DFT results

crystal	space group	case	method	result
Ta2W3	Fmmm	-1% uniaxial strain along [100]	DFT (PBEsol)	density of states N(E) averaged over approximately EF ± 0.2 eV 0.545 states/eV per atom; E_strained − E_unstrained 1.531 meV atom⁻¹; σ_uniaxial (tensile > 0) -3.359 GPa
orthorhombic PtSi	Pnma	at 1.5 GPa	revTPSS	density of states N(E) averaged over approximately EF ± 0.2 eV 0.229 states/eV per atom